Within r²SCAN+rVV10, a two-dimensional (2D) nanosheet of 1T-CrTe2 (3L) is found to have a magnetization M of 0.84 Bohr magnetons per atom. Within LDA+SOC, CrCo2Ge Heusler alloy is found to have a magnetization M of 1.00 Bohr magnetons per atom. Within r²SCAN+rVV10, a (001)-oriented surface of Mn2CuAs2O8 (P-1) (d_slab = 12.3 Å) is found to have a magnetization M of 0.85 Bohr magnetons per atom. Within r2SCAN meta-GGA, a (100)-oriented surface of vanadium nickel silicide (VNiSi) (Pnma) (d_slab = 8.9 Å) (remark: doubtful: the cells may be in different spin or electronic states, so their differences needn't come from the stated change) is found to have a magnetization M of 0.35 Bohr magnetons per atom. A (100) slab of intermetallic Fe3Ir8 (approximately 8 Å thick, {510} in cubic notation) was studied in HSE06 hybrid DFT, where its magnetization M equals 1.11 Bohr magnetons per atom. Within HSE06 hybrid DFT, a (11-20)-oriented surface of chromium tungsten nitride (CrWN2) (R3m) (d_slab = 8.5 Å) (remark: not the ground state) is found to have a magnetization M of 0.83 Bohr magnetons per atom. Within r²SCAN+rVV10, Mn2Fe4MgZnN2 (I4/mmm) is found to have a magnetization M of 1.63 Bohr magnetons per atom. A (110) film of RuCo2Al (about 8 Å thick, with Pt for the outermost Al) was studied in DFT (PBEsol), where its magnetization M equals 1.07 Bohr magnetons per atom. Within DFT (PBEsol), a (100)-oriented surface of intermetallic Co2Ni3Cu2 (I4mm) (d_slab = 3.7 Å) is found to have a magnetization M of 0.85 Bohr magnetons per atom. Within DFT-LDA, copper zinc cadmium oxide (Cu4ZnCdO8) (F-43m) is found to have a magnetization M of 0.37 Bohr magnetons per atom. Within MS-PBEl, potassium manganese rhenium fluoride (K2MnReF12) (R-3m) is found to have a magnetization M of 0.25 Bohr magnetons per atom. Within HISS, nickel bismuth oxide (NiBiO4) (I41md) is found to have a magnetization M of 0.17 Bohr magnetons per atom. A (11-20)-oriented surface of potassium osmium fluoride (KOsF6) (R-3) (d_slab = 11.3 Å) was studied in DFT (PBEsol), where its magnetization M equals 0.38 Bohr magnetons per atom. FeCo4 (I4/m) was studied in BEEF-vdW, where its magnetization M equals 1.90 Bohr magnetons per atom. In the lab, Fe0.2Co0.8 (alloy) shows a saturation moment per atom of 1.95 μB. The (001) surface of TlFeBr3 (Pnma) (15.1 Å film) was studied in HSE06 hybrid DFT, where its magnetization M equals 0.80 Bohr magnetons per atom. cubic Sr2NiMoO6 was studied in DFT-LDA, where its magnetization M equals 0.20 Bohr magnetons per atom.